Computed values

Compound & Symmetry & Case & Theory & Remark & Result \\
\hline
Al:ZrO₂ (polar Pca2_1, 12.5% cation substitution, dopants clustered on adjacent sites, compensating vacancies on 3.12% of O sites) & - & Zr₂₈Al₄O₆₂ cell relaxed to zero stress, P reversal in 32 f.u., lowest-energy path obtained with no constraints imposed & r2SCAN & not checked against measurements & switching barrier 27.0 meV per formula unit \\
beta-Ga₂O₃ & C2/m & interstitial carbon (Cᵢ), +4 charge state, 1 × 10²⁰ defects per cm³, excluding scattering by free carriers, isotropic average & PBEsol (partly with r2SCAN force constants) + T-matrix and Boltzmann transport & the same calculation in r2SCAN missed its lab check on dopants that give free carriers; the defect's scattering is probably a little low; rough, as a distortion around the defect is nearly unstable & lattice thermal conductivity at 300 K (free paths limited by boundaries to 20 nm) 3.99 W/(m K); lattice thermal conductivity at 300 K (free paths limited by boundaries to 100 nm) 5.40 W/(m K); lattice thermal conductivity at 300 K (free paths limited by boundaries to 1000 nm) 7.10 W/(m K) \\
wurtzite GaN & - & sulfur–vacancy complex (S(N)–V(Ga)), charge -1, C1 but nearly Cs symmetry, local vibrational mode: the highest of 4, in a phonon gap & HSE06 at r2SCAN's lattice & its lab check passed, but had no case like this & harmonic wavenumber 400 cm-1 \\
a 4-atom Pd cluster on monolayer MoTe2 & - & lowest flat-lying form & r2SCAN+rVV10 & - & shortest Pd-Pd distance within the cluster 2.76 Å; shortest distance to a surface Te atom 2.49 Å; net Bader charge on the cluster -0.63 e; net Hirshfeld spin moment on the cluster 0.0 μB; adhesion energy against the free cluster frozen in this shape (positive if bound) 7.56 eV \\